Calculated properties

r²SCAN run on CsRbSc2O4 (cesium rubidium scandium oxide) (Pm) finished: density = 5.00 g/cm³, cohesive energy = 5.44 eV/atom
r²SCAN run on Ca-Lu-Pd compound CaLuPd2 (P4/mmm) finished: density = 8.49 g/cm³, energy above competing phases = -9 meV/atom, cohesive energy = 4.49 eV/atom, states at Fermi level = 0.51 per eV per atom